Calculated properties

1. rhombohedral BiTaLi2O6 in R3, rhombohedral: SevenNet-0 (machine-learned potential) heat of formation -2.0 eV per atom
2. monoclinic Ti4Pb2O9F2 in C2/m, monoclinic, -2% biaxial strain in the (010) plane: PBEsol theoretical direct band gap 2.588 eV
3. rhombohedral Na2CsAs in R-3m, rhombohedral: PET-OMat-S (machine-learned potential) heat of formation -0.4 eV per atom
4. triclinic C10H14O4Pt in P-1, triclinic, at 2 GPa: rVV10 average electron effective mass 2.51 m₀
5. orthorhombic ScBiCu2Se4 in Fmm2, orthorhombic: HSE06 theoretical bandgap 1.5 eV
6. triclinic C12H24N2Te2 in P-1, triclinic: HSE06+D3 average volume per atom 10 Å^3/atom
7. orthorhombic ScSeCl in Pmmn, orthorhombic: rev-vdW-DF2 K0 31 GPa
8. Ba4RhP in C2/m, +0.8% biaxial strain in the (001) plane: PBEsol mean density of states in a window of roughly ±0.2 eV centred on EF 0.748 states/eV per atom, strain energy 0.254 meV/atom, mean in-plane stress (negative in compression) 0.168 GPa
9. Cr4VSe8 in P-3m1: PBEsol heat of formation -0.5 eV per atom
10. orthorhombic CoGeNi2Si4 in Pmm2, orthorhombic: PET-OMat-S (machine-learned potential) average volume per atom 13 Å^3/atom
11. rhombohedral Bi2Ag3KRb2 in R-3m, rhombohedral: SOGGA heat of formation -0.2 eV per atom
12. Ti4Ru2NiAl9 in P4mm: PET-OMat-S (machine-learned potential) minimum optical phonon frequency ω_min at the Γ point (imaginary modes negative) 58.38 cm^-1
13. Al2SSeTe in Cm: HSE06 average volume per atom 27 Å^3/atom
14. trigonal Ga3Ca3Si2SbO14 in P321, trigonal: mBJ (remark: doubtful) reciprocal of the direction-averaged inverse hole effective mass 5.398 m₀
15. tetragonal ordered AlTe0.5S0.5 in P4/mmm, tetragonal: r2SCAN mean density of states in a window of roughly ±0.2 eV centred on EF 0.329 states/eV per atom, average Fermi velocity 8.826 10⁵ m/s
16. hexagonal AlCr3N2 in P6_3/mmc, hexagonal: SevenNet-l3i5 (machine-learned potential) elastic constant C44 48.87 GPa, Poisson's ratio from the Hill-averaged bulk and shear moduli 0.325, polycrystalline longitudinal sound velocity 5.602 km s⁻¹, isotropic aggregate VS 2.856 km s⁻¹, Debye characteristic temperature from elastic data 431.4 K
17. BaHfAs2O8 in C2/m: HSE06+BSE lowest direct exciton binding energy 1.441 eV, excitation energy of the lowest-lying bright excitonic state 4.684 eV, index of refraction at 589 nm (excitons included) 1.812
18. rhombohedral InB6As3Sb4 in R3m, rhombohedral: MGGAC mean density of states in a window of roughly ±0.4 eV centred on EF 0.136 states/eV per atom
19. monoclinic Ni8Pt2Co in C2/m, monoclinic: PBEsol+SOC mean density of states in a window of roughly ±0.4 eV centred on EF 1.407 states/eV per atom, maximum spin magnetic moment on a single atom 1.839 Bohr magnetons, maximum absolute local orbital moment 0.084 Bohr magnetons
20. tetragonal AuCuTl2I6 in I4/mmm, tetragonal: PBEsol (remark: without LO-TO splitting) ω_max(Γ) 242 cm^-1
21. monoclinic Cd3MnMg4S4Te4 in Cm, monoclinic, +4.5% uniaxial strain along [010]: r2SCAN maximum spin magnetic moment on a single atom 4.427 Bohr magnetons, strain energy 7.216 meV/atom, stress along the uniaxial loading direction (positive for tension) 1.789 GPa
22. tetragonal GaCo4Mn3 in I4/mmm, tetragonal: PBEsol average volume per atom 11 Å^3/atom
23. tetragonal AgLiGeN2 in P-4m2, tetragonal: PBEsol average volume per atom 12 Å^3/atom
24. monoclinic InGdCl6 in C2/c, monoclinic: rev-vdW-DF2+SOC net spin moment 0.9 μB per atom
25. rhombohedral In7P2As3Sb2 in R3m, rhombohedral: LDA theoretical bandgap 0.0 eV
26. HfRe2S3Se2Te in Cm, -0.8% biaxial strain in the (001) plane: HSE06 theoretical bandgap 0.8 eV
27. cubic IrV in Pm-3m, cubic: LDA net spin moment 0.5 μB per atom
28. tetragonal MnGe2 in I4/mmm, tetragonal: PBEsol mean density of states in a window of roughly ±0.2 eV centred on EF 0.411 states/eV per atom, average Fermi velocity 3.636 10⁵ m/s, electron spin polarization in an energy window around EF 66.60 %, arithmetic mean of the Voigt and Reuss shear moduli 91.31 GPa, Young's modulus (Voigt–Reuss–Hill average) 227.8 GPa, elastic constant C11 238.6 GPa
29. rhombohedral VTi3C3N in R3m, rhombohedral: PET-MAD-S 1.6 (machine-learned potential) K0 251 GPa
30. L12 GaFe3, +1% uniaxial strain along [110]: LDA net spin moment 1.7 μB per atom
31. monoclinic VMo2HfN4 in Cm, monoclinic: PBEsol average distance from the Mo site to its 6 nearest neighbors 2.177 Å
32. rhombohedral ordered SnS0.5Te0.5 in R-3m, rhombohedral: LDA E − E(Amm2) -52.05 meV/atom